We ran r²SCAN+D3(BJ) on vacancy-ordered double perovskite Cs2SnCl6 (+2.4% axial strain in the [001] direction) and found that its calculated band gap is 3.1 eV. When unstrained Cs2SnCl6 (vacancy-ordered double perovskite, Fm-3m) is measured, the band gap is 3.9 eV.
We ran PET-MAD-S 1.6 (machine-learned potential) on hexagonal NaCdP (space group P63mc) (remark: without LO-TO splitting) and found that its highest phonon wavenumber at q = 0 (without LO–TO splitting) is 267 cm^-1.
When Sr2ZrNbO6 (space group P4/mmm) is calculated with DFT-PBE, the elastic stiffness constant C33 is 317.7 GPa and the elastic stiffness constant C44 is 63.16 GPa.
When monoclinic BaMgTe4 (space group P21/c) is calculated with PET-OMAD-S (machine-learned potential), the bulk modulus B0 is 31 GPa.
We ran optB86b-vdW on tetragonal ordered Co2Sb0.75As0.25 (space group P4mm) (non-spin-polarized) (remark: doubtful) and found that its density of states N(E) averaged over approximately EF ± 0.4 eV is 1.482 states/eV per atom.
We ran SCAN on trigonal VMoSSeTe2 (space group P3m1) (P = 1 GPa) and found that its calculated band gap is 0.0 eV.
When tetragonal ordered In0.5Ga0.5N (space group P-4m2) is calculated with DFT-PBEsol, the volume per atom is 13 Å3/atom.
We ran DFT-r2SCAN on trigonal PbSi2C2Sn (space group P3m1) (remark: doubtful: it includes the strain energy of another functional's geometry) and found that its ΔEf is 0.0 eV/atom.
When orthorhombic AuAg2Cu3 (space group Fmm2) is calculated with DFT-PBE (remark: doubtful), the density of states N(E) averaged over approximately EF ± 0.2 eV is 0.262 states/eV per atom.
When orthorhombic TiTaSi4 (space group Amm2) is calculated with DFT-PBE, the calculated band gap is 0.0 eV.
We ran DFT-PBEsol on HfSi5N8 (space group R-3m) and found that its hole effective mass (harmonic mean over directions) is 0.614 m_0.
When SnCdSSe (space group P4/mmm) is calculated with rVV10, the ΔEf is -0.5 eV/atom.
We ran HSE06@PBE on tetragonal MgPbO2 (space group P4/nmm) (uniaxial [001] strain of +1.6%, laterally clamped) and found that its calculated Eg (direct) is 2.855 eV.
When FeMoPBi (space group P3m1) (+2.25% shear strain between [0001] and [1-100]) is calculated with DFT-PBEsol, the DOS at the Fermi level is 1.025 states/eV per atom, the ⟨vF⟩ is 2.200 10⁵ m/s, the spin polarization ratio near the Fermi energy is -49.42 %, the highest spin moment of any atom is 1.283 Bohr magnetons, the strain energy is 1.983 meV per atom and the shear stress component is 1.694 GPa.
We ran WC on tetragonal WNiCuAl (space group P4mm) and found that its calculated band gap is 0.0 eV.
We ran DFT-r2SCAN on SrBaRu2O6 (space group Fm-3m) (at 2 GPa) and found that its density of states N(E) averaged over approximately EF ± 0.2 eV is 0.265 states/eV per atom, its spin polarization ratio near the Fermi energy is -56.58 % and its highest spin moment of any atom is 1.628 Bohr magnetons.
When face-centered cubic Au is calculated with SevenNet-0 (machine-learned potential), the Hill shear modulus is 7.97 GPa, the Hill Young's modulus EH is 23.45 GPa, the elastic stiffness constant C11 is 143.6 GPa, the elastic stiffness constant C12 is 130.4 GPa, the elastic stiffness constant C44 is 9.01 GPa and the νH is 0.471. As measured, Au (Fm-3m) has a shear modulus of 28.5 GPa (polycrystal, hard-drawn), a Young's modulus of 80 GPa (fcc, 298 K), a C11 of 186 GPa (fcc, single crystal, 298 K), a C12 of 157 GPa (fcc, single crystal, 298 K), a C44 of 42 GPa (fcc, 298 K) and a Poisson's ratio of 0.42 (fcc).
We ran DFT-PBE on orthorhombic P2WO8 (space group Pnnm) and found that its volume per atom is 14 Å3/atom.
We ran vdW-DF-cx on hexagonal RbAu5 (space group P6/mmm) (+1.8% shear deformation between [1-100] and [11-20]) and found that its density of states N(E) averaged over approximately EF ± 0.2 eV is 0.211 states/eV per atom.
When Au3In4Sn2 (space group P-3m1) (+2.25% uniaxial strain along [0001]) is calculated with r²SCAN+SOC, the density of states N(E) averaged over approximately EF ± 0.2 eV is 0.325 states/eV per atom.
We ran DFT (LDA) on rhombohedral ordered LaAg2Al0.5Ga0.5 (space group R-3m) and found that its ΔEf is -0.3 eV/atom.
When tetragonal K2MgF2Cl2 (space group I4/mmm) is calculated with rVV10, the hole effective mass (harmonic mean over directions) is 1.661 m_0.
When Ge (space group P43212) is calculated with Tersoff (force field), the bulk modulus B0 is 33 GPa. When it is measured, the bulk modulus is 76 GPa (Ge-III, st12, pressure derivative fixed at 5, compression).
We ran DFT-r2SCAN on orthorhombic BeGeCTe (space group I212121) (-2.4% axial strain in the [100] direction) and found that its calculated band gap is 0.0 eV.